First-principles data

Compound; Symmetry; Theory; Result
Sr3BiO3Cl3; Pnma; r²SCAN; "electron mass parallel to the a-axis 2.8 m₀; b-axis electron effective mass 18 m₀; c-axis electron effective mass 45 m₀"
K3UCl6; P21/c; r2SCAN+U; "density-of-states mass of conduction electrons 11 m₀; effective conduction band density of states (300 K) 9.3e+20 cm⁻³; E(next same-spin CB) − E(lowest CB) 0.00 eV; spin splitting between the conduction band edges 0.09 eV; hole DOS mass mdh 35 m₀; hole effective density of states (Nv) at 300 K 5.3e+21 cm⁻³"